HSE06 gives Y5Si3 (space group P63/mcm) (r2SCAN structure) a (ρ₀λ)_a, constant mean free path of 48.9 ×10⁻¹⁶ Ω m², a product of bulk resistivity and electron mean free path for current along c, with constant mean free path of 33.1 ×10⁻¹⁶ Ω m² and a ρ×λ figure of merit (constant mean free path, from the isotropic average of the conductivity tensor) of 42.2 ×10⁻¹⁶ Ω m².
HSE06 predicts that Ta5Ge3 (space group I4/mcm) (r2SCAN structure) has a (ρ₀λ)_a, constant mean free path of 33.4 ×10⁻¹⁶ Ω m², a product of bulk resistivity and electron mean free path for current along c, with constant mean free path of 25.5 ×10⁻¹⁶ Ω m² and a ρ×λ figure of merit (constant mean free path, from the isotropic average of the conductivity tensor) of 30.3 ×10⁻¹⁶ Ω m².